{"compound": "Cs2CaH4", "space_group": "I4/mmm", "method": "DFT-PBEsol", "V/N [Å³/atom]": 22.3}
{"compound": "CaCu2", "space_group": "Imma, orthorhombic", "method": "PET-OMat-S (machine-learned potential)", "incompressibility [GPa]": 57}
{"compound": "YPdAg4", "space_group": "R3m", "method": "DFT-HSE06", "calculated electronic band gap [eV]": 0.00}
{"compound": "TiCo2Al2", "space_group": "I4/mmm, tetragonal", "method": "DFT-r2SCAN", "electronic DOS in a window of about ±0.4 eV centered on the Fermi energy [states/eV per atom]": 0.832, "spin polarization near EF [%]": -38.01, "largest on-site spin moment [μB]": 1.744}
{"compound": "ordered Ba0.5Sr0.5SnS2", "space_group": "P2/m, monoclinic", "method": "DFT-PBEsol", "formation energy per atom [eV/atom]": -1.27}
{"compound": "IBr3", "space_group": "P-1, triclinic", "system": "at 1 GPa", "method": "HSE06+D3", "calculated electronic band gap [eV]": 2.02}
{"compound": "Cu3AgCl4", "space_group": "I-42m, tetragonal", "method": "DFT (LDA)", "remark": "without LO-TO splitting", "maximum zone-center phonon frequency (no LO-TO splitting) [cm^-1]": 265}
{"compound": "SrAgF4", "space_group": "I4/mcm, tetragonal", "method": "DFT-PBEsol", "V/N [Å³/atom]": 15.3}
{"compound": "Be3ZnS3Te", "space_group": "R3m, rhombohedral", "method": "r2SCAN+rVV10", "harmonic average of the effective mass of holes over crystal directions [m_e]": 0.415}
{"compound": "RhCo5", "space_group": "P4/mmm, tetragonal", "method": "DFT-PBEsol", "net magnetic moment μ [μ_B/atom]": 1.46}
{"compound": "Hf3ZrN3", "space_group": "R3m, rhombohedral", "method": "DFT-PBEsol", "V/N [Å³/atom]": 13.1}
{"compound": "Ge4Si3C", "space_group": "Pm, monoclinic", "system": "biaxially strained by -3.6% in the (100) plane", "method": "GFN1-xTB (tight binding)", "remark": "doubtful: it relaxed to a cell whose proportions differ from the given one's by over 8%", "V/N [Å³/atom]": 19.7}